Calculated properties

Q: What does r2SCAN+U+rVV10 give for tungsten tetrachloride (P2_1/c, monoclinic) (remark: the magnetic order is undecided)?
A: The largest atomic magnetic moment is 1.21 Bohr magnetons, the magnetization is 0.00 T and the ferromagnetic stabilization energy relative to the lowest competing magnetic order is 0.0 meV per magnetic atom.

Task: estimate the r2SCAN result for RbFeS2O8 (P-3, trigonal).
Answer: magnetization M 0.00 Bohr magnetons per atom

Task: estimate the HSE06 result for LiAuCl2 (P6222).
Answer: enthalpy of formation -1.10 eV atom⁻¹

Task: estimate the r2SCAN result for NbRhO4 (P-42_1m, tetragonal).
Answer: r2SCAN electronic dielectric constant 8.74